First-principles data

At the ωB97M-V/SMD//B3LYP-D4 with 12 explicit outer waters level, the monocation [Cr(C2H3O2)(OH)(H2O)4]⁺ in water solution (octahedral, quartet, ligand bound by 1 carboxyl O; ligand, in any protonation state: acetate) shows a combined IAO charge of all outer-sphere H2O molecules of 0.32 e. At the ωB97M-V/SMD//B3LYP-D4 with 12 explicit outer waters level, the monocation [Ce(C4H5NO4)(H2O)6]⁺ in water solution (tricapped trigonal prismatic, doublet, ligand bound by 1 amine N and 2 carboxyl O; ligand, in any protonation state: iminodiacetate) shows a combined IAO charge of all outer-sphere H2O molecules of 0.12 e. At the ωB97M-V/SMD//B3LYP-D4 with 12 explicit outer waters level, [TiF3(OH)2]²⁻(aq) (TBP-5, doublet) shows a combined IAO charge of all outer-sphere H2O molecules of -0.56 e. According to ωB97M-V/SMD//B3LYP-D4 with 12 explicit outer waters, [La(C2HO4)(H2O)7]²⁺ in aqueous solution (capped square antiprismatic, singlet, ligand bound by 2 carboxyl O, protonated at carboxyl O; ligand, in any protonation state: oxalate) has a combined IAO charge of all outer-sphere H2O molecules of 0.43 e. At the ωB97M-V/SMD//B3LYP-D4 with 12 explicit outer waters level, [WOCl2(OH)3]²⁻(aq) (octahedral, spin multiplicity 2) shows a combined IAO charge of all outer-sphere H2O molecules of -0.47 e. According to ωB97M-V/SMD//B3LYP-D4 with 12 explicit outer waters, the monocation [Co(C2H4NO2)(OH)(H2O)3]⁺ in water solution (octahedral, singlet, ligand bound by 1 amine N and 1 carboxyl O; ligand, in any protonation state: glycinate) has a combined IAO charge of all outer-sphere H2O molecules of 0.27 e.